Simulation summary

Calculations on the bimolecular surface reaction of MoO2I2 and BH2 adsorbates to MoO2I and BH2I adsorbates on the (111) face of molybdenum with RPBE//rev-vdW-DF2 (remark: this method puts whole depositions too far uphill; a bond is so stretched that an adsorbate may be little more than its pieces; a pose with a barely broken bond is lower) yield a reaction energy E_rxn, non-interacting separate adsorbates of 3.24 eV. With rev-vdW-DF2, we obtain for the sublimation 1/2 Li2(hmds)2(C4H10O)2(s) → LiC10H28NOSi2(g) (C4H10O has SMILES CCOCC) (crystal of discrete molecules packed in P-4n2, 2 f.u. in the primitive cell) (remark: this method missed its lab check on differences between like compounds; this functional's sublimation energies depend on the pseudopotentials) a ΔH_sub(298 K) of 152.6 kJ mol⁻¹. With RPBE//rev-vdW-DF2, we obtain for CH2CCHNCH on θ-CuAl2(101), Al/Cu termination (remark: the same calculation in rev-vdW-DF2 missed its lab check) a formation energy E_f with respect to gaseous CH4, NH3 and H2 of 7.12 eV. With r2SCAN-D4//ωB97X-D3(BJ), we obtain for the gas-phase dissociative electron attachment e⁻ + W(CO)5(NMe3) → W(CO)4(NMe3)⁻ + CO (remark: not checked against measurements) a thermodynamic threshold (T = 0 K) of 0.45 eV. Calculations on an O atom (bonded to 3 Ga; to 3 Ga and 1 Zn without the defect; 2.78 Å from the defect) at an O vacancy holding one H (charge -1; as H on metal; the missing O was bonded to 1 Ga and 3 Zn; nearest metals Zn at 1.7 Å, Zn at 1.9 Å, Ga at 2.2 Å, Zn at 2.6 Å and Ga at 3.2 Å) in Ga-Zn-O in the amorphous phase (Ga:Zn at. ratio 1:1) with LAK on r2SCAN geometries (remark: such values missed their lab check; a learned potential made the glass; metals trap two of the electrons) yield a ¹⁷O QCC (C_Q) of 3.94 MHz. Calculations on Pt(111)-supported Re4 cluster (lowest-energy flat-lying configuration) with r2SCAN+rVV10 yield a shortest Re-Re distance in the cluster of 2.34 Å, a shortest adsorbate–Pt(surface) distance of 2.50 Å, a Bader charge transfer from the cluster to the support (positive when the cluster loses electrons) of 1.59 e, a Hirshfeld-partitioned net spin moment on the supported cluster of 2.2 μB and a metal–support adhesion energy of the whole cluster, with the free cluster held in its adsorbed shape (positive if bound) of 14.05 eV. With r2SCAN-D4/SMD//B3LYP-D4, we obtain for Si–Br bond cleavage by F⁻ in Si(SiH3)3–Br (a cluster model of halogen-etched silicon) in aqueous solution (explicit solvation by 3 further H2O, 1 mol dm⁻³ etchant, by an associative mechanism) (remark: this method missed its lab check; rough, as its top isn't a saddle) an activation free energy at 25 °C (largest rise from the reactants or any earlier minimum) of 36.3 kJ mol⁻¹ and a log10 of the Eyring rate constant per bond (s⁻¹) at 25 °C and 1 M etchant of 6.4. With r2SCAN, we obtain for a N vacancy defect in c-BN (spin magnetic moments of 1 and 0 μB in charge states +2 and +1, respectively) a mass-weighted displacement ΔQ between charge states +2 and +1 of 0.98 amu^½ Å and a maximum displacement of any atom between the q = +2 and q = +1 geometries of 0.14 Å.